First-principles data

We ran r2SCAN-D4//ωB97X-D3(BJ) on Si(SiH3)F⁻ formation by electron attachment to gas-phase Si(SiH3)F2 with loss of a neutral fluorine atom (remark: not checked against measurements) and found that its thermochemical threshold at 0 K is 4.12 eV. When W on Sc's site in cubic Sc2O3 (Ia-3) (on the 8a site with 6 O neighbours at a mean 2.12 Å) is calculated with r²SCAN, the Bader charge of the W atom in charge state +3 is 3.19 e, the Bader charge of the W atom in charge state +2 is 2.82 e, the Bader charge of the W atom in charge state +1 is 2.42 e, the Bader charge of the W atom in charge state 0 is 1.98 e and the Bader charge of the W atom in charge state -1 is 1.64 e. We ran B2GP-PLYP-D3(BJ)//ωB97X-D3(BJ) on the gas-phase dissociative electron attachment e⁻ + GeMe3 → GeMe2 + CH3⁻ (remark: not checked against measurements; a structure keeps a stray imaginary mode) and found that its thermochemical threshold at 0 K is 2.10 eV. When wurtzite Al0.67Sc0.33N:Mg (12.5% of cation sites) with compensating N vacancies (4.17% of N sites) (stress-free, Al26Sc16Mg6N46 SQS supercell, one configuration) is calculated with DFT-LDA (remark: not checked against measurements), the cell parameter a is 3.322 Å and the lattice constant c is 4.783 Å. When 3-atom Ru nucleus on H-terminated Si(110) (1 H per top Si) (putative global minimum, including any reaction with the surface) is calculated with GGA-PBEsol (remark: the same calculation in r2SCAN+rVV10 missed its lab check; it reacts with the surface, and a lower structure may well be missing), the binding energy per atom relative to isolated adatoms (positive = bound) is 0.68 eV, the energy per atom relative to the bulk metal is 0.98 eV and the Eb/n relative to isolated gas-phase atoms (positive = bound) is 6.79 eV. We ran r2SCAN-D4//ωB97X-D3(BJ) on the gas-phase dissociative ionization e⁻ + Si(OMe)3(OEt) → Si(OMe)3 + OEt⁺ (rearranged) + 2 e⁻ (remark: not checked against measurements) and found that its thermochemical threshold at 0 K is 11.38 eV. When Al on Ga's site next to interstitial O in InGaZnO4 (P2/m) (Ga and Zn ordered in rows, charge +1, spin 1/2, about Cs symmetry, nucleus: Al with 5 O at 1.81 to 1.95 Å, part of the defect, 1.95 Å from the atom with the most spin) is calculated with DD-PBE0 on HSE06 geometries (remark: the isotropic part lacks core polarization), the ²⁷Al isotropic hyperfine coupling constant is -6.13 MHz and the axial hyperfine coupling constant b of ²⁷Al with A∥ = a + 2b is 0.99 MHz. We ran r2SCAN-D4/SMD//B3LYP-D4 on the aqueous reaction of H3PO4 with Ti(OH)3-NH2 (a model cluster for the oxidised surface of titanium nitride) that breaks the Ti–N bond (3 additional explicit water molecules, 1 M etchant, pathway in which the metal first binds the incoming group) (remark: this method missed its lab check; includes the metal's uptake of water; the metal may hold too few waters) and found that its Gibbs free energy of the reactant complex relative to the separated reactants at 25 °C is -25.4 kJ mol⁻¹, its ΔG_TS1 relative to the sum of the isolated reactants (Ti–O bond making, T = 25 °C) is -19.0 kJ mol⁻¹, its G(first intermediate) − G(separated reactants) at 25 °C (intermediate with the bond intact and a new non-water group on the metal) is -58.4 kJ mol⁻¹, its free energy of the second transition state (formation of the Ti–O bond) relative to the isolated reactants at 25 °C is -30.7 kJ mol⁻¹, its Gibbs free energy of the second intermediate (bond intact, new non-water ligand on the metal) relative to the separated reactants at 25 °C is -60.1 kJ mol⁻¹ and its ΔG(TS3, Ti–N cleavage + H transfer) vs. separated reactants at 25 °C is -21.8 kJ mol⁻¹. When the second transition state in the aqueous oxidation of the Si-H bond of SiH(SiH3)2-H (a cluster model of silicon) by HO2⁻ (3 further explicit waters, etchant at 1 mol/L, multistep oxidation; at this point: H-O forms, Si-H breaks, O-O breaks and H transfer) is calculated with ωB97M-V/SMD//B3LYP-D4 (remark: probably too high, as this functional overestimates saddles with a long O-O bond), the Si–H(leaving group) Wiberg bond index is 0.50, the IAO charge on the central Si atom is 0.51 e and the partial charge on the leaving hydrogen from intrinsic atomic orbital analysis is -0.17 e. We ran r2SCAN+rVV10 on rescaled rev-vdW-DF2 geometries on Ir(211) (stepped surface) with As on one top-plane Ir site (remark: the same calculation in rev-vdW-DF2 missed its lab check on pure metals) and found that its E_subst for As replacing Ir, with μ(As) = E(AsH3, gas) − (3/2)E(H2, gas) and μ(Ir) = E(solid Ir) per atom is -2.57 eV and its energy of the impurity at this site relative to the same kind of site 4.6 Å deep (negative means more stable here) is -3.58 eV. We ran HSE06 (partly with r2SCAN force constants) + T-matrix on Mg(Ga) in wurtzite gallium nitride (P63mc) (q = -1) (remark: not checked against measurements; the defect's scattering is probably a little low; a weak resonance can come from the cell's size) and found that its frequency of resonant phonon scattering is 7.7 THz. We ran ωB97M(2)//PBE0-D3(BJ) on the gas-phase reaction HfMe4 + HF → HfMe3F + CH4 and found that its reaction enthalpy at 298 K is -238.6 kJ mol⁻¹. When the SbCl2(NH3)⁺ + Cl + 2e⁻ channel in electron ionization of gaseous SbCl3(NH3) is calculated with CCSD(T)//ωB97X-D3(BJ) (remark: not checked against measurements), the thermochemical threshold at 0 K is 9.93 eV. We ran GGA-PBEsol on rutile-phase TiO2 containing 2 La in place of Ti and 1 vacant O site per 8 formula units (most stable configuration found, (101)-oriented film pseudomorphic on SnO2, P1 symmetry, axes of the ideal rutile cell) (remark: the same calculation in r2SCAN+rVV10 missed its lab check; the rutile cell is probably only metastable; the rutile cell is partly reconstructed; for one orientation of the dopants; r2SCAN+rVV10 missed a lab check of how strain shifts anatase's soft mode; undoped rutile TiO2 comes out much too soft) and found that its soft-mode frequency along the a axis is 162 1/cm, its soft-mode frequency along the b axis is 212 1/cm, its soft-mode frequency ωs in the c direction is 98 1/cm, its a-axis soft-mode contribution normalized to the a-axis ionic dielectric constant is 0.18, its fraction of the b-axis ionic permittivity due to the soft mode is 0.12 and its soft-mode dielectric strength normalised to the sum over all polar phonons (E ∥ c) is 0.10. When a Hf atom (bonded to 6 O at 1.95 to 2.80 Å; 4.8 Å into the amorphous HfO2 from the SiO2/HfO2 interface nearest the channel's lower face) in a stack of Al-doped HfO2/SiO2 on Si(001) is calculated with PBEsol ΔSCF on HSE06 geometries (remark: atoms' shifts narrowly missed their lab check; one small model of the interface; a final state kept from drawing electrons into an empty level; the frozen core made Hf's shifts 21% too large in test molecules), the ΔEB(Hf 4f) referenced to the average line position inside the a-HfO2 layer is -0.14 eV, the initial-state (IS) term of the Hf 4f core-level shift (CLS) with the mean line inside the amorphous HfO2 taken as zero is -0.23 eV and the final-state screening component of the Hf 4f XPS shift from the mean line in the bulk-like region of the amorphous HfO2 is 0.09 eV. We ran r2SCAN+rVV10 on the ligand transfer F* + Zn(C2H5)2 → C2H5* + ZnF(C2H5), which hands C2H5 to a top Hf atom (originally bonded to 5 F and 1 O) on amorphous HfO2 with 6.7 F/nm² (1.19 nm² surface cell) (remark: one patch of a glass that a learned potential made; the surface is metastable, as it has a lower form) and found that its new carbon–hafnium bond length in the product is 2.19 Å. When the gas-phase reaction GaH2Et → GaH + C2H6 is calculated with transition-state theory on ωB97M(2)//PBE0-D3(BJ) (remark: not checked against measurements), the log10 of the high-pressure-limit rate constant in s⁻¹ at 200 °C is -13.7, the log10 of the high-pressure-limit rate constant in s⁻¹ at 300 °C is -9.0 and the log10 of the high-pressure-limit rate constant in s⁻¹ at 400 °C is -5.8. We ran B3LYP-D4/C-PCM with no outer waters on aqueous [BF(OH)2] (trigonal planar, singlet) and found that its B–F bond distance is 1.351 Å and its B–O(hydroxide) bond distance is 1.356 Å. We ran HSE06 on r2SCAN geometries on Bi-doped 3C-SiC (F-43m) with 3.12% of the Si sites substituted (1.5×10²¹ cm⁻³) (neutral dopants arranged periodically, fixed undoped r2SCAN cell, without spin-orbit interaction) (remark: this method missed its lab check) and found that its calculated energy gap change of the dopant-free host with an equal number of excess electrons in a homogeneous neutralizing background is -0.052 eV, its optical effective mass m*_opt of the dopant-free host with as many extra electrons and a uniform neutralizing background is 0.358 m_0 and its unscreened ωp of the jellium-compensated pristine host at equal electron concentration is 2.41 eV. We ran PBE0-D3(BJ)//ωB97X-D3(BJ) on the gas-phase dissociative ionization e⁻ + BH2(OMe) → BH(OMe)⁺ + H + 2 e⁻ (remark: not checked against measurements) and found that its thermochemical threshold at 0 K is 10.73 eV. When P(O) in B-niobium pentoxide (C2/c) (Wyckoff 4e, CN = 2 (Nb), ⟨d⟩ = 1.93 Å, μ = μ(pure element) for each species) is calculated with rev-vdW-DF2 with HSE06 band edges (remark: a lower state may be missing; an unsure finite-size correction; not checked against measurements), the defect formation energy at mid-gap is -1.11 eV and the ground-state defect charge for EF − EV = Eg/2 is 7 e. When the process BH2Br(g) + e⁻ → BHBr(g) + H⁺(g) + 2e⁻ is calculated with B2GP-PLYP-D3(BJ)//ωB97X-D3(BJ) (remark: not checked against measurements), the thermochemical threshold at 0 K is 17.94 eV. We ran LAK on r2SCAN geometries on tellurium-doped Si3Ge (P-4m2) with [Te_Ge] = 1.5×10²¹ cm⁻³ (12.5% of that sublattice) (ordered alloy, periodic dopants in charge state q = 0, undoped lattice parameters from r2SCAN, w/o SOC) (remark: not checked against measurements; the Fermi level is uncertain; the sampled k-points may miss some valleys) and found that its EF − EC is 0.841 eV. When a Cl atom (bonded to Al, and to Al of the surface) of intact adsorbed AlMe2Cl on pristine Al(111) (adsorption density 0.91 nm⁻²) is calculated with PBEsol ΔSCF on r2SCAN+rVV10 geometries (remark: not checked against measurements), the core-level Cl 2p3/2 binding-energy shift (relative to Cl bonded to Al in gaseous AlMe2Cl, after adding the adsorbate-free surface's work function) is -2.00 eV. We ran one-shot HSE06 on r2SCAN+rVV10 orbitals and geometries on an unsupported 12-cation-layer ZrO2 (001) slab cleaved from the tetragonal P42/nmc phase (Miller indices referred to a 3.6 × 3.6 × 5.2 Å cell, clean surface) (remark: not checked against measurements; the k-mesh can miss a band edge) and found that its E_vac − E_CBM(bulk) averaged over both faces is 3.09 eV. We ran DFT-LDA on In/Nb co-doped tetragonal HfO2 (P42/nmc) with 3.12% In and 3.12% Nb on the cation sites (stress-free, Hf30InNbO64 SQS supercell, one configuration) (remark: the same calculation in r2SCAN+rVV10 missed its lab check; functionals disagree widely) and found that its orientationally averaged static dielectric constant, clamped cell is 63.9, its minimum principal value of the static relative permittivity tensor at fixed strain is 18.2, its middle principal static relative permittivity at fixed strain is 83.0 and its maximum principal value of the clamped static dielectric tensor (constant strain) is 90.6. When the N-O pair (both atoms off-center substitutionals on Ni sites) in NiAl (nickel monoaluminide) (Pm-3m) (CsCl-type, 108-site supercell, N–O separation 2.72 Å, lattice-site separation 2.86 Å, no shared host neighbors, N coordinated to 1 Ni and 4 Al, O to 4 Al) is calculated with RPBE on rescaled r2SCAN geometries (remark: not checked against measurements; may include binding to the vacancies beside the guests; the interaction reaches far, so further shells and periodic images may matter), the binding energy (positive for attraction) is 1.236 eV. When Ti vacancy in TiSi2 (Cmcm) is calculated with RPBE + dilute-defect thermodynamics (remark: the same calculation in r2SCAN missed its lab check on diffusion in compounds), the effective formation energy at 300 °C in the stoichiometric crystal is 0.81 eV, the effective defect formation energy E_f,eff from the local Arrhenius slope of concentration at 300 °C, off-stoichiometric with 0.2 at.% excess Si is 0.00 eV and the effective defect formation energy E_f,eff from the local Arrhenius slope of concentration at 300 °C, off-stoichiometric with 0.2 at.% excess Ti is 2.33 eV. We ran r²SCAN on the Σ53 (6-41)[11-2] symmetric tilt grain boundary in CsCl-type RhAl (remark: not checked against measurements) and found that its GB energy is 1.688 J m-2 and its interfacial excess volume per unit area is 0.43 Å. We ran HSE on a nearest-neighbor Vac(C)–Vac(C) pair in cubic diamond (carbon) (charge 0, spin 1, about C2 symmetry, nucleus: C with 4 C at 1.54 to 1.56 Å, 4.4 Å from the atom with the most spin, mean of 2 alike) (remark: the ground state is unsure; may be spin-contaminated) and found that its isotropic HFCC for ¹³C is -8.35 MHz, its ¹³C anisotropic hyperfine parameter b (A∥ = a + 2b) is -1.41 MHz, its atomic spin population (Voronoi partitioning) is -0.023 electrons, its s-projected spin magnetization within the atom's PAW sphere is -0.003 electrons and its integrated p spin density inside the atomic PAW sphere is -0.015 electrons. When SiH3 adsorbed on hydroxylated α-Al2O3(0001), with 15.3 bridging OH per nm² (coverage 0.73 per nm², intact) is calculated with RPBE-D3//r2SCAN+rVV10 (remark: not checked against measurements), the E_slab+ads − E_slab − E_ads,free is -0.37 eV. We ran ωB97M-V//ωB97X-D3(BJ) on gaseous SiClBr (name: bromochlorosilylene) and found that its Si(3p) character of the attached electron's orbital at the anion's equilibrium geometry is 84 %, its Br(4p) character of the attached electron's orbital at the anion's equilibrium geometry is 7 %, its Cl(3p) character of the attached electron's orbital at the anion's equilibrium geometry is 7 % and its RMS orbital radius of the additional electron in the relaxed negative ion is 2.0 Å.